Calculations on the gas-phase reaction TaCl4(NH2) → TaCl4 + NH2 with a collision-limit estimate on ωB97M(2)//PBE0-D3(BJ) (remark: not checked against measurements) yield a log₁₀ of the upper-bound high-pressure-limit rate coefficient in s⁻¹ at 200 °C of -20.9, a log₁₀ of the upper-bound high-pressure-limit rate coefficient in s⁻¹ at 300 °C of -14.1 and a log₁₀ of the upper-bound high-pressure-limit rate coefficient in s⁻¹ at 400 °C of -9.3.

With rev-vdW-DF2, we obtain for gaseous SiF4 (from the crystal with space group I-43m, 1 formula unit per primitive cell, hypothetical packing copied from the Ge analogue) a molecular dipole moment of 0.00 D, a lowest ω_harm of 247 1/cm and a Si-F bond length (avg.) of 1.581 angstrom.

Calculations on an H atom (neighbours In at 1.91 Å (which has 5 O), In at 2.04 Å (5 O); nearest O at 2.49 and 2.52 Å) at an O vacancy holding two H (charge 0; as two H on metals; the missing O was bonded to 2 In and 1 Ga; nearest metals Ga at 1.7 Å, In at 2.0 Å, In at 2.4 Å, Ga at 3.3 Å and Zn at 3.8 Å) in low-density a-InGaZnO4 model with ρ = 4.75 g·cm⁻³ with HSE06 on r²SCAN geometries (remark: such values missed their lab check, which had only other elements; a learned potential made the glass; the sign means little, as η is near 1) yield a nuclear quadrupole coupling constant C_Q of ²H of 0.032 MHz and an EFG tensor asymmetry of 0.97.

Calculations on the gas-phase dissociative ionization e⁻ + InH2(NEtMe) → InH2⁺ + NEtMe + 2 e⁻ with B2GP-PLYP-D3(BJ)//ωB97X-D3(BJ) (remark: not checked against measurements) yield a 0 K thermochemical limit for the reaction of 9.39 eV.

Calculations on the Rh vacancy on Si-terminated B20 RhSi(110) (ideal cut, lowest-energy termination) with PBEsol + transition-state theory with r²SCAN vibrations (remark: the same calculation in r2SCAN missed its lab check on pure metals' adatoms; a lower path may exist) yield a base-10 logarithm of the defect diffusion coefficient (cm²/s) parallel to [001] at 300 °C of -22.0, a decimal logarithm of the thickness-weighted surface mass diffusivity δD in cm³/s at 100 °C, [001] direction, in the stoichiometric crystal of -52.0, a decimal logarithm of the thickness-weighted surface mass diffusivity δD in cm³/s at 300 °C, [001] direction, in the stoichiometric crystal of -37.1 and a decimal logarithm of the thickness-weighted surface mass diffusivity δD in cm³/s at 400 °C, [001] direction, in the stoichiometric crystal of -33.0.

With PBE0-D3(BJ) on r²SCAN+rVV10 geometries, we obtain for the reaction Si-CH3 + HBr → Si-Br + CH4 of one molecule with one Si-CH3 bond in a-SiCN:H (39 at.% H, Si36N22C28H54) (one representative reaction site, r(Si–C) = 1.87 Å, first shell of attacked Si: 1 H + 3 C, of leaving C: 3 H + 1 Si, at 105°, 113° and 114° from the C–Si bond) (remark: the glass is a bond-switching model; a higher saddle may lie on the way) a computed zone-center band gap of the transition-state supercell of 5.29 eV.

With HISS, we obtain for oxygen vacancy in amorphous mixed In–Zn oxide, metal ratio In:Zn = 1:1 (E_F − E_CBM = 0, Δμ = 0 with respect to ½O2) (remark: a learned potential made the glass; not checked against measurements) a sample-to-sample standard deviation of E_form at the most favourable site, charge state +2 of 0.36 eV and a sample-to-sample standard deviation of E_form at the most favourable site, charge state 0 of 0.28 eV.

With RPBE on r²SCAN geometries, we obtain for Ni migration by the vacancy mechanism in TiAl3 [I4/mmm] (on Al's site, paired with a vacancy of Al) (remark: not checked against measurements; the host rearranges differently round the pair and the lone vacancy) an E_b(solute–vacancy), with E_b > 0 for attraction of 0.26 eV.

With r²SCAN with semicore states, we obtain for an O atom (bonded to 1 In, 2 Ga and 1 Zn at 1.86 to 2.37 Å) in a-In–Ga–Zn–O with cation ratio In:Ga:Zn = 1:2:1 (quenched sample no. 3, free of defects) (remark: such values missed their lab check; a learned potential made the glass) a ¹⁷O quadrupolar coupling constant C_Q of 4.24 MHz.

Calculations on the dissociation of adsorbed CHCHCHCHCH into adsorbed CHCHCH and C2H2 on the Si-terminated CoSi2(111) surface with harmonic transition-state theory on optB88-vdW//rev-vdW-DF2 (remark: the same calculation in rev-vdW-DF2 missed its lab check on barriers) yield a log10 k_fwd (s⁻¹) at 200 °C of 3.5, a log10 k_fwd (s⁻¹) at 300 °C of 5.2, a log10 k_fwd (s⁻¹) at 400 °C of 6.3 and a log10 k_b (s⁻¹ per site, unit coverages) at 300 °C of 3.6.

Calculations on tin at the aluminum position in cubic aluminum monophosphide (defect charge +1, concentration 1e20 cm⁻³, carrier-phonon scattering not included) with r²SCAN + T-matrix and Boltzmann transport (remark: this method missed its lab check on dopants that give free carriers; the defect's scattering is probably a little low) yield an average rate of phonon scattering by defects at 1 THz of 0.50 ns⁻¹, an average rate of phonon scattering by defects at 1.5 THz of 4.0 ns⁻¹, an average rate of phonon scattering by defects at 2 THz of 29 ns⁻¹, an average rate of phonon scattering by defects at 3 THz of 200 ns⁻¹, an average rate of phonon scattering by defects at 4 THz of 77 ns⁻¹ and an average rate of phonon scattering by defects at 6 THz of 56 ns⁻¹.

Calculations on the jump of one host Si atom into a neighboring Si vacancy in IrSi [Pnma] (3.61 Å jump with fractional vector 0.14, -0.5, -0.5) with RPBE (remark: not checked against measurements; the crystal distorts easily, so it may depend on the cell; may depend on the cell's size) yield an energy barrier E_b of 1.48 eV.